Simulation summary

When WMoSe2Te2 (space group Cm) is calculated with r2SCAN-L, the CBM effective mass is 0.61 m₀. We ran r2SCAN+D3(BJ) on a sheet of Hf3Zr2S5Se5 (space group Cm) (1 layer) (remark: doubtful) and found that its CBM effective mass is 0.42 m₀.